| crystal | case | functional | remark | N-H distance in the transition state (breaking bond) [Å] | magnitude of the transition state's imaginary frequency (rigid slab) [cm-1] | net Bader charge on the adsorbate in the transition state [e] | zero-point correction to the forward barrier [eV] |
|---|---|---|---|---|---|---|---|
| H loss from adsorbed Mo(NH2)(PF3) to give Mo(NH)(PF3)* and H* on β-Mo2N(001) with Mo/N termination | - | rev-vdW-DF2 | - | 1.32 | 1181 | -0.96 | -0.21 |
| bond-breaking step NH3* → NH2* + H* on fluorine-precovered molybdenum (110), 7.1 F nm⁻² | 1.12 nm² surface supercell | rev-vdW-DF2 | the barrier may be too high, as the path starts above the reactants' lowest state; the layer rearranges into a higher form than its reference, and a lower one may exist | 1.36 | 1294 | -0.24 | -0.20 |